First-principles data

| Crystal | Case | Functional | Remark | Energy of the transition state less that on the clean surface, both relative to the gas [eV] |
|---|---|---|---|---|
| reaction H2O* → OH* + H* on Ir(211) precovered with 1.6 hfac per nm² | 1.82 nm² cell, hfac: hexafluoroacetylacetonate | rev-vdW-DF2 | this method missed its lab check on clean surfaces' barriers; the clean surface's cell may differ in width | -0.05 |
| reaction Ru(cymene)(tmm)* → Ru(cyclo[C(C(CH3)2)CHCHC(CH3)CHCH])(tmm)* + H* on Ru(0001) precovered with 7.5 NH per nm² | 1.59 nm² cell, cymene: p-cymene, tmm: trimethylenemethane | r2SCAN+rVV10//rev-vdW-DF2 | the same calculation in rev-vdW-DF2 missed its lab check on clean surfaces' barriers; the layer has a lower arrangement that the search missed; it binds differently on the clean surface | 1.61 |
| the reaction WOCl4* → WOCl3* + Cl* on Si-terminated tetragonal WSi2(112) precovered with 4.8 CH3 per nm² | 1.24 nm² cell | rev-vdW-DF2 | this method missed its lab check on clean surfaces' barriers; the surface itself rearranges; the layer rearranges into a higher form than its reference, and a lower one may exist; the clean surface was searched harder than the layer; DFT didn't follow the whole path; it binds differently on the clean surface; the clean surface's value is doubtful | 2.71 |
| reaction Ni(dmap)2* → Ni(dmap)* + dmap* on Ni/Si-terminated NiSi(111) precovered with 7.8 Ni per nm² | 1.54 nm² cell, dmap: 1-dimethylamino-2-propoxide | optB88-vdW//rev-vdW-DF2 | the same calculation in rev-vdW-DF2 missed its lab check on clean surfaces' barriers; the barrier may be too high, as the path starts above the reactants' lowest state; the clean surface was searched harder than the layer; DFT didn't follow the whole path; it binds differently on the clean surface | 1.55 |